Computed values

1. Ca2(PO4)I [Pbcm]: DD-RSH-CAM with spin-orbit coupling calculated excess of the smallest direct bandgap over the fundamental bandgap at the DD-RSH-CAM level 0.00 eV
2. CdBr [P-3m1]: DD-RSH-CAM with spin-orbit coupling calculated excess of the smallest direct bandgap over the fundamental bandgap at the DD-RSH-CAM level 0.73 eV
3. MgGaCl3 [R-3]: DD-RSH-CAM with spin-orbit coupling calculated excess of the smallest direct bandgap over the fundamental bandgap at the DD-RSH-CAM level 0.13 eV
4. KSnCl3 [Pnma]: DD-RSH-CAM with spin-orbit coupling calculated excess of the smallest direct bandgap over the fundamental bandgap at the DD-RSH-CAM level 0.17 eV
5. Cs3BrCl2 [P4/mmm]: DD-RSH-CAM with spin-orbit coupling calculated excess of the smallest direct bandgap over the fundamental bandgap at the DD-RSH-CAM level 0.00 eV
6. ordered Cs0.5Li0.5Cl [P4/nmm]: DD-RSH-CAM with spin-orbit coupling calculated excess of the smallest direct bandgap over the fundamental bandgap at the DD-RSH-CAM level 0.18 eV
7. MgI2 [P42/nmc]: DD-RSH-CAM with spin-orbit coupling calculated excess of the smallest direct bandgap over the fundamental bandgap at the DD-RSH-CAM level 0.00 eV